{"compound": "amorphous-phase SiO2, θ(F) = 4.1 nm⁻²", "system": "etch step (*O)2SiF2 + CF3(g) → (*O)SiF2(CF3) + *O• (CF3• breaking the Si-O back bond, from the Si side; once the site has reacted with 1 HF), site with one Si atom initially bonded to two F (1.56, 1.57 Å) and two O (1.60, 1.60 Å), 1.45 nm² surface cell", "method": "r2SCAN+rVV10", "remark": "one patch of a glass that a learned potential made; one site of one small amorphous model; the surface is metastable, as it has a lower form", "bond length of the newly formed Si–C bond in the product state [Å]": 1.91}